With r²SCAN+U, we obtain for NiPtO4 [Cmmm] (at 300 K) a median heat-carrier MFP of 87 nm, a median group velocity of heat-carrying phonons of 3.3 km/s and a median phonon scattering time for heat-carrying modes of 25 ps. Calculations on the cadmium telluride CdTe [P6422, hexagonal] (calculated at 300 K) with r²SCAN+rVV10 yield a median heat-carrier MFP of 13 nm, a median group velocity of heat-carrying phonons of 1.4 km/s and a median phonon scattering time for heat-carrying modes of 9.3 ps. Calculations on FSe2 [P1, triclinic] (calculated at 300 K) with r²SCAN+rVV10 yield a median heat-carrier MFP of 4.7 nm, a median group velocity of heat-carrying phonons of 1.7 km/s and a median phonon scattering time for heat-carrying modes of 2.7 ps. Calculations on calcite-type CMgO3 (calculated at 300 K) with DFT-r2SCAN yield a median heat-carrier MFP of 22 nm, a median group velocity of heat-carrying phonons of 4.0 km/s and a median phonon scattering time for heat-carrying modes of 5.6 ps. Calculations on ZnMnAl4Se8 [P-4] (at 300 K) with r²SCAN+rVV10 yield a median heat-carrier MFP of 100 nm, a median group velocity of heat-carrying phonons of 2.3 km/s and a median phonon scattering time for heat-carrying modes of 39 ps. Calculations on the indium chromium fluoride InCrF4 [C2/c, monoclinic] (calculated at 300 K) with r²SCAN+U yield a median heat-carrier MFP of 2.0 nm, a median group velocity of heat-carrying phonons of 2.4 km/s and a median phonon scattering time for heat-carrying modes of 0.66 ps. Calculations on AgCuGeHgSe4 [I-4, tetragonal] (calculated at 300 K) with r²SCAN+rVV10 yield a median heat-carrier MFP of 7.5 nm, a median group velocity of heat-carrying phonons of 1.3 km/s and a median phonon scattering time for heat-carrying modes of 6.7 ps. With r²SCAN+U, we obtain for CaCrO7P2 [P-1, triclinic] (calculated at 600 K) a median heat-carrier MFP of 6.0 nm, a median group velocity of heat-carrying phonons of 3.1 km/s and a median phonon scattering time for heat-carrying modes of 1.8 ps.